DFT results

Ca1 Cu2 Zr1 [P4/mmm, tetragonal]
functional: MS0
remark: doubtful
average electron speed at the Fermi level: 3.127 10⁵ m/s

La2 Pt1 Se1 [R-3m, rhombohedral]
functional: r²SCAN+SOC
remark: doubtful
average electron speed at the Fermi level: 2.361 10⁵ m/s